{"compound": "MoMnAl₂", "space_group": "#99", "method": "r²SCAN", "electrons per atom (filled shells, Mo 4d)": 5.4, "band centre from the Fermi level (filled shells, Mo 4d) [eV]": -2.67, "electrons per atom (filled shells, Mn 3d)": 6.0, "band centre from the Fermi level (filled shells, Mn 3d) [eV]": -1.94, "electrons per atom (filled shells, Al 3p)": 2.2, "band centre from the Fermi level (filled shells, Al 3p) [eV]": -4.04}